Computed values

hexagonal BaSr2Sn6 (P6/mmm) was studied in DFT (r2SCAN), where its avg. Bader charge (Ba) equals 1.24 e, its avg. Bader charge (Sr) equals 1.40 e and its avg. Bader charge (Sn) equals -0.67 e.
Ca2TiMoO6 (P21/c) was studied in r2SCAN+U, where its mean Mo spin magnetic moment including the spin polarization it induces equals 2 μB.
monoclinic TiV3O9 (Cc) was studied in r2SCAN+U, where its EFG tensor eigenvalue Vzz for Ti equals -0.96 ×10²¹ V/m², its asymmetry parameter of the electric field gradient at Ti equals 0.47, its magnitude of e²qQ/h at the Ti site equals 5.73 MHz and its highest ν_NQR(Ti) equals 1.20 MHz.
tetragonal phosphorus pentachloride was studied in r2SCAN+rVV10, where its energy offset between the first and second valence bands equals 0.09 eV.
Within DFT (r2SCAN), orthorhombic Cd2ZnSnF8 (Cmmm) is found to have an electron effective mass of 0.83 m0.
orthorhombic RbAgPuTe3 (Cmcm) was studied in r2SCAN+rVV10, where its net spin moment equals 0.0 μB/atom.
tetragonal Co2AlSi (P4/mmm) was studied in DFT (r2SCAN), where its bulk modulus K equals 219 GPa.
Within hybrid DFT (HSE06), rhombohedral Co3InSnS2 (R-3m) is found to have a calculated electronic band gap Eg with SOC included of 0.00 eV.
Within DFT (r2SCAN), monoclinic K2Na2CeO4 (C2/m) is found to have an electron density-of-states effective mass of 20 m0, an effective conduction band density of states (300 K) of 2.3e+21 cm^-3, an energy of the next conduction band above the lowest one of 0.12 eV, an effective hole mass of 9.7 m0, a DOS effective mass m*_DOS (holes) of 19 m0 and a 300 K effective density of valence-band states NV of 2.1e+21 cm^-3.
Within hybrid DFT (HSE06), orthorhombic Sr4Sn3VO12 (Fmmm) is found to have a largest absolute integrated magnetization in any V atomic sphere of 0.81 μB.
Within DFT (r2SCAN), monoclinic Ag2Zn3Ga2 (C2/m) is found to have an imaginary dielectric function ε2 (interband only) at 0.5 eV of 106, an imaginary dielectric function ε2 (interband only) at 0.75 eV of 74, an imaginary dielectric function ε2 (interband only) at 1 eV of 51, an imaginary dielectric function ε2 (interband only) at 1.25 eV of 34, an imaginary dielectric function ε2 (interband only) at 1.5 eV of 27 and an imaginary dielectric function ε2 (interband only) at 2 eV of 21.
trigonal La2NF2 (P-3m1) was studied in r2SCAN+rVV10, where its real dielectric function ε1(633 nm) equals 1.0 and its optical dielectric constant (imaginary part, 633 nm) equals 2.3.
tetragonal PrAuBi2 (P4/nmm) was studied in r2SCAN+rVV10, where its bare plasma frequency ωpl equals 4.81 eV, its √⟨v_F²⟩ equals 8.56 ×10⁵ m/s, its resistivity–mean free path product (ρλ) equals 20.8 ×10⁻¹⁶ Ω m², its lowest Drude plasma frequency equals 3.24 eV, its largest principal value of ωp equals 5.42 eV and its best-axis ρλ equals 17.6 ×10⁻¹⁶ Ω m².
Within DFT (r2SCAN), cubic LuIrZn4 (F-43m) is found to have a volume per atom of 15 Å3/atom.
monoclinic PmPaSe4 (C2/m) was studied in r2SCAN+rVV10, where its EFG tensor eigenvalue Vzz for Pa equals 21.3 ×10²¹ V/m² and its asymmetry parameter of the electric field gradient at Pa equals 0.28.
Within hybrid DFT (HSE06), monoclinic Rb2PoSe4 (C2/m) is found to have a calculated smallest valence-to-conduction band separation at the same k-point of 1.88 eV, a calculated electronic band gap Eg with SOC included of 1.56 eV and a calculated spin-orbit-corrected direct band-gap energy of 1.82 eV.
Within r2SCAN+rVV10, tetragonal AgHg2AlTe4 (I-42m) is found to have an EFG tensor eigenvalue Vzz for Ag of 3.71 ×10²¹ V/m², an asymmetry parameter of the electric field gradient at Ag of 0.00, an EFG tensor eigenvalue Vzz for Al of 0.18 ×10²¹ V/m², an asymmetry parameter of the electric field gradient at Al of 0.00, a magnitude of e²qQ/h at the Al site of 0.637 MHz and a highest ν_NQR(Al) of 0.191 MHz.
orthorhombic ScTa3C4 (Cmmm) was studied in DFT (r2SCAN), where its average interband dielectric loss factor ε″ over the 800–2500 nm band equals 14.
rhombohedral C30H41KO6Si (R3m) was studied in r2SCAN+rVV10, where its distance between the nearest hydrogen and carbon atoms equals 1.08 Å, its nearest-neighbour spacing d(C–C) equals 1.39 Å, its distance between the nearest carbon and oxygen atoms equals 1.42 Å, its distance between the nearest hydrogen and silicon atoms equals 1.58 Å and its distance between the nearest potassium and hydrogen atoms equals 2.66 Å.
Within r2SCAN+rVV10, C24H36CoN2O8 (P1) is found to have a Co local moment of 2.53 μB.
CsRbNaBP2 (C2/m) was studied in r2SCAN+rVV10 shifted to the HSE06 gap, where its real part of the refractive index for E ∥ b at 589 nm equals 2.08, its RI at 589 nm (9° from the c axis) equals 2.57 and its 589 nm index of refraction with vibration direction approximately normal to (100) equals 2.64.
Within DFT (r2SCAN), cubic VCrFe6 (Pm-3) is found to have a net spin moment of 1.4 μB/atom.
Within DFT (r2SCAN), Mn2GaCr3S8 (R-3m) is found to have a m* of holes parallel to the (001) plane of 1.8 m0 and a c-axis hole effective mass of 7.5 m0.
LaZn2Sn2 (I4/mmm) was studied in DFT (r2SCAN), where its bandwidth of hyperbolic dispersion equals 0.34 eV and its average interband dielectric loss factor ε″ over the 800–2500 nm band equals 43.